r2SCAN+SOC run on Sc3Pt2Al (Immm), (100) surface, 7.1 Å film finished: D(E) averaged from about 0.2 eV below to about 0.2 eV above EF = 0.655 states/eV per atom
BEEF-vdW run on titanium arsenide (Ti2As) (I4/mmm), (001)-oriented surface, 7.0 Å film finished: D(E) averaged from about 0.2 eV below to about 0.2 eV above EF = 1.310 states/eV per atom